Simulation summary

With r2SCAN, we obtain for nickel ditelluride (NiTe₂) in Pa-3, no. 205 an average Bader charge of Ni of 0.25 e and an average Bader charge of Te of -0.13 e. Calculations on Ba3Pt2Zn2 in Immm with r2SCAN yield an average Bader charge of Ba of 1.17 e, an average Bader charge of Pt of -1.55 e and an average Bader charge of Zn of -0.21 e. With r²SCAN+rVV10, we obtain for Cs₃Ag₃Bi₂ in R-3m, no. 166 an average Bader charge of Cs of 0.70 e, an average Bader charge of Ag of -0.23 e and an average Bader charge of Bi of -0.71 e. Calculations on K2PdO2 in Immm with r2SCAN yield an average Bader charge of K of 0.80 e, an average Bader charge of Pd of 0.67 e and an average Bader charge of O of -1.13 e.